{"formula": "an O vacancy with added H near the interface of amorphous La2O3 on amorphous SiO2", "case": "1.6 Å into the amorphous SiO2 from interface 1", "xc": "HISS", "remark": "one site in one model; shallow levels aren't counted; the passivant doesn't stay bonded at the defect; the defect moves or rebonds away from this site; its depth differs with its charge", "stable charge state at the a-La2O3 VBM [e]": 3, "q at EF = E_CBM of amorphous La2O3 [e]": -1}